HSE06 gives a Si dangling bond (backed by three C) with added SH near the interface of SiO2 on the polar faces of 4H-SiC (model 3) (0.7 Å into the 4H-SiC from interface 1, the Si face, (0001), of 4H-SiC against SiO2) (remark: one site in one model; shallow levels aren't counted; a lower structure may be missing; its depth differs with its charge) a most stable charge state from the VBM to the CBM of 4H-SiC of 0.00 e.